Computed values

formula	symmetry	functional	softest optical mode frequency at q = 0 in GGA-PBEsol (negative if unstable) [cm-1]	PBEsol maximum zone-center phonon frequency without the nonanalytic term [cm-1]	lowest phonon frequency at cell-doubling q-points (PBEsol, negative if imaginary) [cm-1]	largest imaginary phonon frequency from PBEsol (shown as negative, 0 if none) [cm-1]	upper edge of the PBEsol phonon spectrum [cm-1]	average phonon frequency (PBEsol) [cm-1]
CuLuSn	P63mc	PBEsol, harmonic	93	196	59	0	200	128
C4La2O6	C2/m	PBEsol, harmonic	59	1811	25	0	1816	535
GeIrLi2	F-43m	PBEsol, harmonic	176	451	62	0	460	260
Al3O7V	R3m	PBEsol, harmonic	25	1041	61	0	1085	452